Calculated properties

crystal & symmetry & method & remark & energy of mixing from CoSi and CoAl in the Pm-3m structure [meV/atom] \\
\hline
Al$_{3}$Co$_{4}$Si & Im$\bar{3}$m & PBEsol+SOC & doubtful: it includes the strain energy of another functional's geometry & -32.11 \\
AlCo$_{2}$Si & P4/mmm & PBEsol+SOC & doubtful: it includes the strain energy of another functional's geometry & -54.64 \\